Calculated properties

Formula, Space group, System, Theory, Remark, Atomic volume [Å³ per atom]
monoclinic Co2Ag2Ir3, "Cm, no. 8", +1.6% isotropic strain within the (001) plane, HSE06, doubtful: it relaxed to a cell whose proportions differ from the given one's by over 8%, 15.0